{"compound": "antipolar Pbca HfO₂ (100) slab in vacuum (6 cation layers)", "system": "indices for (a, b, c) = (10.0, 5.2, 5.0) Å, 1 H₂O(ads) per 26 Å² on each side", "method": "r²SCAN+rVV10", "remark": "not checked against measurements", "mean bond length of O bound to 2 cations (at the surface) [Å]": 1.97, "mean Bader charge of O bound to 2 cations (at the surface) [e]": -1.23, "mean bond length of O bound to 4 cations (at the surface) [Å]": 2.19, "mean Bader charge of O bound to 4 cations (at the surface) [e]": -1.36, "mean bond length of OH bound to 1 cation (at the surface) [Å]": 2.03, "mean Bader charge of OH bound to 1 cation (at the surface) [e]": -0.66}